First-principles data

PBEsol run on Si at the (114)[1-10] Σ9 STGB of bcc W, GB solute coverage = 1.17 atoms nm⁻² (remark: the same calculation in r2SCAN missed its lab check) finished: segregation energy at the most stable site, relative to the most stable site in bulk W (negative = bound) = -1.56 eV